First-principles data

We ran r2SCAN0 on ordered Ge₀.₅Si₀.₅C (No. 115) (at p = 5 GPa) and found that its calculated minimum vertical band gap is 3.606 eV.
We ran HSE06 on Sc6As2PSe3 (C2/m) and found that its average volume per atom is 19.9 A^3/atom.
We ran PBEsol on PdZr₂ (No. 140) (remark: without LO-TO splitting) and found that its highest optical phonon frequency at Γ is 243 cm^-1.
We ran HSE12s on PdAu (No. 12) and found that its average volume per atom is 16.2 A^3/atom.